[DD-r2SCAN] ZnO (zinc monoxide), vacancy–vacancy complex (v_O–v_Zn), spin magnetic moments of 1 and 0 μB in charge states +1 and 0, respectively (remark: the carrier changes its orbital on the way; from an extrapolated curve; such barriers missed their lab check, and real ones can be far lower): classical hole trapping barrier from configuration-coordinate potential energy curves, defect charge 0 before capture = 0.01 eV
[HSE06] 4H-carborundum, Ru replacing Si (Ru_Si), Si(h) site, total magnetization 0 μ_B (q = 0) and 1 μ_B (q = -1) (remark: such barriers missed their lab check, and real ones can be far lower): classical electron capture barrier at charge 0 from the configuration coordinate diagram = 0.02 eV, Marcus electron-capture barrier, q = 0 = 0.02 eV
[HSE06] rutile (titanium(IV) oxide), Au replacing Ti (Au_Ti), μ_tot(q = -2) = 1 μB, μ_tot(q = -3) = 0 μB, q = -2 in a metastable atomic configuration (remark: depends on the cell's size; the host also self-traps holes; a lower state was found; from an extrapolated curve; such barriers missed their lab check, and real ones can be far lower): classical hole trapping barrier from configuration-coordinate potential energy curves, defect charge -3 before capture = 2.16 eV
[DD-r2SCAN] Si (elemental silicon), N–O complex (N_Si–Oᵢ), spin magnetic moments of 1 and 0 μB in charge states 0 and -1, respectively (remark: such barriers missed their lab check, and real ones can be far lower): classical electron capture barrier at charge 0 from the configuration coordinate diagram = 0.00 eV, Marcus electron-capture barrier, q = 0 = 0.00 eV, nonradiative hole capture barrier in the Marcus approximation, charge state -1 before capture = 0.63 eV
[HSE06] alpha-quartz SiO2 (space group P3221), As on Si's site next to C on O's site, net spin 2 μB at charge +3 and 1 μB at charge +2, in a metastable form at charge +2 (remark: it has rearranged away from the named sites; one charge is never the lowest (negative U); the same atoms are lower as another defect; the spin is unsure; the pair isn't bound at some charges; an unsure charge correction; such barriers missed their lab check, and real ones can be far lower): classical hole trapping barrier from configuration-coordinate potential energy curves, defect charge +2 before capture = 0.05 eV, nonradiative hole capture barrier in the Marcus approximation, charge state +2 before capture = 0.06 eV
[HSE06] ordered Hf₀.₅Zr₀.₅O₂ (space group Pc), C replacing O (C_O), Hf2Zr2-coordinated O site (⟨d⟩ 2.19 Å), then after e⁻ capture a Hf2Zr2-coordinated O site (⟨d⟩ 2.19 Å), net magnetization 0 μB at charge +4, 1 μB at charge +3, charge +3 in a metastable form (remark: it has rearranged away from the named sites; from an extrapolated curve; such barriers missed their lab check, and real ones can be far lower): classical electron capture barrier at charge +4 from the configuration coordinate diagram = 0.01 eV, Marcus electron-capture barrier, q = +4 = 0.00 eV
[HISS] zinc-blende GaAs (space group F-43m), Ta on Ga's site, net spin 0 μB at charge +2 and 1 μB at charge +1 (remark: such barriers missed their lab check, and real ones can be far lower): classical hole trapping barrier from configuration-coordinate potential energy curves, defect charge +1 before capture = 0.00 eV, nonradiative hole capture barrier in the Marcus approximation, charge state +1 before capture = 0.00 eV
[HSE06] h-boron nitride (space group P6₃/mmc), Si replacing B (Si_B), spin magnetic moments of 0 and 1 μB in charge states +1 and 0, respectively (remark: one vibration describes it poorly; from an extrapolated curve; such barriers missed their lab check, and real ones can be far lower): classical electron capture barrier at charge +1 from the configuration coordinate diagram = 0.01 eV, Marcus electron-capture barrier, q = +1 = 0.00 eV
[HISS] InGaZnO₄ (indium gallium zinc oxide) (space group P2/m), Al–vacancy complex (Al_Ga–v_Zn), cation-ordered structure, total magnetic moment 1 μB for q = +1 and 0 μB for q = 0 (remark: one charge is never the lowest (negative U); from an extrapolated curve; such barriers missed their lab check, and real ones can be far lower): classical hole trapping barrier from configuration-coordinate potential energy curves, defect charge 0 before capture = 0.02 eV
[r2SCAN] monoclinic HfO2 (space group P21/c), N on O's site next to N on O's site, on the O site with 3 Hf neighbours at a mean 2.08 Å and the O site with 3 Hf neighbours at a mean 2.08 Å, net spin 1 μB at charge +3 and 2 μB at charge +2, in a metastable form at charge +2 (remark: it has rearranged away from the named sites; the host also self-traps holes; from an extrapolated curve; such barriers missed their lab check, and real ones can be far lower): classical hole trapping barrier from configuration-coordinate potential energy curves, defect charge +2 before capture = 0.01 eV
[HSE06] tetragonal strontium titanium oxide (space group I4/mcm), Mg replacing Ti (Mg_Ti), spin magnetic moments of 1 and 0 μB in charge states -1 and -2, respectively (remark: one charge is never the lowest (negative U); depends on the cell's size; may include a distortion of the host itself; such barriers missed their lab check, and real ones can be far lower): classical electron capture barrier at charge -1 from the configuration coordinate diagram = 0.38 eV
[DD-r2SCAN] hexagonal lanthanum(III) oxide (space group P3̄m1), Cu replacing La (Cu_La), spin magnetic moments of 0 and 1 μB in charge states 0 and -1, respectively (remark: it has rearranged away from the named sites; the host also self-traps holes; such barriers missed their lab check, and real ones can be far lower): classical hole trapping barrier from configuration-coordinate potential energy curves, defect charge -1 before capture = 0.07 eV, nonradiative hole capture barrier in the Marcus approximation, charge state -1 before capture = 0.06 eV